Simulation summary

[r2SCAN] CaYZnIn (No. 216): 4d-projected electron count per Y site in the occupied bands = 2.3, occupied Y 4d band centre relative to EF = -1.92 eV, 3d-projected electron count per Zn site in the occupied bands = 10, occupied Zn 3d band centre relative to EF = -7.37 eV, 5s-projected electron count per In site in the occupied bands = 1.4, occupied In 5s band centre relative to EF = -5.73 eV
[r²SCAN+U] LuFe2O4 (No. 12): 5d-projected electron count per Lu site in the occupied bands = 1.2, occupied Lu 5d band centre relative to EF = -5.31 eV, 4f-projected electron count per Lu site in the occupied bands = 14, occupied Lu 4f band centre relative to EF = -4.28 eV, 3d-projected electron count per Fe site in the occupied bands = 5.9, occupied Fe 3d band centre relative to EF = -6.04 eV